DFT results

Formula  Space group  Method  Result
hexagonal Ga<sub>3</sub>Ge<sub>2</sub>RhZr<sub>3</sub>  P-62m, no. 189  r²SCAN  ⟨V<sub>Bader</sub>⟩(Zr) 15.1 Å3; ⟨V<sub>Bader</sub>⟩(Rh) 19.8 Å3; ⟨V<sub>Bader</sub>⟩(Ga) 15.5 Å3; ⟨V<sub>Bader</sub>⟩(Ge) 21.7 Å3
Tl3Mn2ZrTe6  C2/m  r²SCAN+rVV10  minimum manganese–tellurium bond distance d<sub>min</sub> 2.88 Å; minimum zirconium–tellurium bond distance d<sub>min</sub> 2.91 Å; minimum thallium–tellurium bond distance d<sub>min</sub> 3.33 Å